First-principles data

the aqueous oxidation of the Si-Si bond of SiH(SiH3)F-SiH3 (a cluster model of silicon) by H2O2 with HF (3 further explicit waters, etchant at 1 mol/L, its parts already together, multistep oxidation) was studied in DLPNO-CCSD(T)/CBS//B3LYP-D4 plus ωB97M-V/SMD solvation (remark: this method missed its lab check; the change with temperature is unreliable), where its log10(k_Eyring/s⁻¹) per bond at 80 °C with 1 mol/L pre-associated etchant equals -1.6.

Within PBE0-D3(BJ)/SMD//B3LYP-D4, the HF-induced splitting of the Si–N bond in a water-solvated silicon nitride cluster (Si(OH)₃-NHSiH₃) (4 further explicit waters, etchant at 1 mol/L, associative path) (remark: this method missed its lab check; the change with temperature is unreliable; ωB97M-V's Si-N barriers are far below those from measured etch rates) is found to have a common logarithm of the transition-state theory (TST) rate per bond per second in 1 molar etchant at 80 °C of 3.0.

Within LC-ωPBE-D3(BJ)/SMD//B3LYP-D4, Ge-Ge scission by HF₂⁻(aq) (Ge model cluster: GeH₂(GeH₃)-GeH₃) (1 further explicit water, etchant at 1 mol/L, direct path with no adduct) (remark: this method missed its lab check; the change with temperature is unreliable; a lower path may exist; with so few waters the barrier may be far off; ωB97M-V's barriers for Ge and SiGe are far above those from measured etch rates) is found to have a common logarithm of the transition-state theory (TST) rate per bond per second in 1 molar etchant at 80 °C of -12.0.

Within PBE0-D3(BJ)/SMD//B3LYP-D4, rupture of the Si–O linkage of Si(OSiH₃)₃-OH (a molecular model of SiO₂) in water on attack by HO₂⁻ (whose O–O linkage stays intact) (3 further explicit waters, etchant at 1 mol/L, associative path) (remark: this method missed its lab check; the change with temperature is unreliable) is found to have a common logarithm of the transition-state theory (TST) rate per bond per second in 1 molar etchant at 80 °C of 1.6.

Si–Si cleavage through NH₃-assisted water attack on SiH(OH)₂-SiH₃ (a molecular model of silicon) in aqueous solution (3 further explicit waters, etchant at 1 mol/L, associative path) was studied in PBE0-D3(BJ)/SMD//B3LYP-D4 (remark: this method missed its lab check; the change with temperature is unreliable), where its common logarithm of the transition-state theory (TST) rate per bond per second in 1 molar etchant at 80 °C equals 3.9.

Within DLPNO-CCSD(T)/CBS//B3LYP-D4 plus ωB97M-V/SMD solvation, the aqueous cleavage of the Si-O bond of Si(OH)F2-OH by HO2⁻ (keeping its O-O bond) (3 further explicit waters, etchant at 1 mol/L, associative path) (remark: this method missed its lab check; the change with temperature is unreliable) is found to have a common logarithm of the transition-state theory (TST) rate per bond per second in 1 molar etchant at 80 °C of -1.1.

Within r2SCAN-D4/SMD//B3LYP-D4, the aqueous cleavage of the Ge-Ge bond of GeH2(GeH3)-GeH3 (a cluster model of germanium) by water (2 further explicit waters, in pure water, direct path with no adduct) (remark: this method missed its lab check; the change with temperature is unreliable; ωB97M-V's barriers for Ge and SiGe are far above those from measured etch rates) is found to have a log10 of the per-bond transition state theory rate in s⁻¹ at 80 °C in pure H2O of -13.3 and a log10 of the per-bond transition state theory rate in s⁻¹ at 160 °C in pure H2O of -9.9.

the aqueous cleavage of the Si-O bond of SiF3-OSi(OH)3 (a cluster model of SiO2) by water (2 further explicit waters, in pure water, associative path) was studied in DLPNO-CCSD(T)/CBS//B3LYP-D4 plus ωB97M-V/SMD solvation (remark: this method missed its lab check; the change with temperature is unreliable), where its log10 of the per-bond transition state theory rate in s⁻¹ at 80 °C in pure H2O equals 4.7 and its log10 of the per-bond transition state theory rate in s⁻¹ at 160 °C in pure H2O equals 4.5.